{"compound": "Li4CaMgSi2", "space_group": "R3m", "system": "neutral Ca-on-Li antisite (next to 3 Li and 3 Si), 32-atom cell, from the pure elements", "method": "PBEsol", "defect formation energy [eV]": 0.16}
{"compound": "Ag3Au (11-20)", "space_group": "R-3m", "system": "5.8 Å film", "method": "LDA", "calculated band gap [eV]": 0.00}
{"compound": "PbZrBa2O6", "space_group": "Fm-3m", "method": "PBE", "shear modulus (Hill average) [GPa]": 77.21, "Young's modulus (Hill average) [GPa]": 193.0, "elastic constant C11 [GPa]": 245.8, "elastic constant C12 [GPa]": 70.17, "elastic constant C44 [GPa]": 70.86}
{"compound": "MnBi", "space_group": "P63/mmc", "system": "(11-20) surface, 6.5 Å film", "method": "PBE", "surface energy [J/m2]": 0.77}
{"compound": "Si3H", "system": "sheet, with F for the outermost H", "method": "PBEsol", "ionization energy [eV]": 6.29}
{"compound": "MoTaS3Se", "space_group": "P3m1", "method": "PBEsol", "remark": "doubtful", "density of states within about 0.4 eV of the Fermi level [states/eV per atom]": 0.344}
{"compound": "GaAgSeTe (010)", "space_group": "Cc", "system": "8.6 Å film", "method": "PBEsol", "calculated band gap [eV]": 1.28}
{"compound": "HfTiSi2", "space_group": "P21/m", "system": "(110) surface, 9.0 Å film", "method": "r2SCAN", "density of states within about 0.2 eV of the Fermi level [states/eV per atom]": 0.660}
{"compound": "Sn2GeSSe5", "space_group": "Cm", "method": "r2SCAN+D3(BJ)", "energy of formation [eV/atom]": -0.36}
{"compound": "PdTiGe (10-10)", "space_group": "P-62m", "system": "9.5 Å film", "method": "vdW-DF-cx", "work function [eV]": 4.35}
{"compound": "TaNbVCN2", "space_group": "Pm", "method": "PBEsol", "calculated band gap [eV]": 0.00}
{"compound": "KNaLi2Te2", "space_group": "Pmma", "system": "(110) surface, 4.6 Å film", "method": "PBE+D3(BJ)", "ionization energy [eV]": 3.93}
{"compound": "ZrHfO3Te", "space_group": "Pmm2", "system": "free-standing 2D crystal, 2 layers", "method": "PBE+D3(BJ)", "remark": "doubtful", "ionization energy [eV]": 5.10}
{"compound": "InPt5As", "space_group": "P4/mmm", "system": "neutral antisite Pt on the As sublattice, 28-atom cell", "method": "PBE", "mean outward shift of the defect site's first shell of neighbours [Å]": 0.076, "largest shift of a host atom [Å]": 0.088}
{"compound": "ordered Ge0.5Si4.5C2", "space_group": "Cm", "system": "neutral Si-site vacancy (site 5 of 9), 42-atom cell, from the pure elements", "method": "PBEsol", "defect formation energy [eV]": 1.32}
{"compound": "Bi2In2Ni3 (001)", "space_group": "C2/m", "system": "5.1 Å film", "method": "PBEsol", "surface energy [J/m2]": 0.52}
{"compound": "ordered Si0.5Ge0.5", "space_group": "P1", "method": "AM05", "remark": "doubtful: it includes the strain energy of another functional's geometry", "energy of mixing from Ge and Si in the R-3 structure [meV/atom]": 17.98}
{"compound": "Sc2InAlN4", "space_group": "P3m1", "system": "neutral N vacancy (next to 1 Al and 3 Sc), 32-atom cell", "method": "PBEsol", "mean outward shift of the defect site's first shell of neighbours [Å]": -0.029, "largest shift of a host atom [Å]": 0.059}
{"compound": "ZrSiC2", "space_group": "R3m", "system": "(11-20) surface, 6.6 Å film", "method": "PBE", "surface energy [J/m2]": 1.34}
{"compound": "3R-MoS2", "space_group": "R3m", "system": "sheet, 5 layers", "method": "PET-OMat-S+D3(BJ) (machine-learned potential)", "cleavage energy [J/m2]": 0.48}
{"compound": "wurtzite ZnO", "space_group": "P63mc", "system": "neutral O vacancy, 36-atom cell, Zn-rich", "method": "PBE", "defect formation energy [eV]": 0.87}
{"compound": "ZrTiV2Si8", "space_group": "C222", "method": "SCAN", "density of states within about 0.4 eV of the Fermi level [states/eV per atom]": 0.318}
{"compound": "orthorhombic platinum monosilicide", "system": "neutral Pt-site vacancy, 32-atom cell, Pt-rich", "method": "optB88-vdW", "remark": "doubtful: it includes the strain energy of another functional's geometry", "defect formation energy [eV]": 1.09}
{"compound": "ordered In0.5Ga0.5Se", "space_group": "P63mc", "system": "free-standing 2D crystal, 1 layer", "method": "r2SCAN+D3(BJ)", "remark": "doubtful: it includes the strain energy of another functional's geometry", "energy of formation [eV/atom]": -0.60}